Simulation summary

## ordered In0.25Al0.75Sb (R3m)
GGA-PBEsol results
E_f: -0.09 eV/atom

## ordered Hf1.5Ti0.5Ru (Amm2)
MS0 results
remark: doubtful: it includes the strain energy of another functional's geometry
E_f: -0.52 eV/atom

## Pd6Y2B (R-3m)
LDA results
E_f: -0.87 eV/atom

## Ga2InCdAu7 (C2)
HSE06 results
E_f: -0.15 eV/atom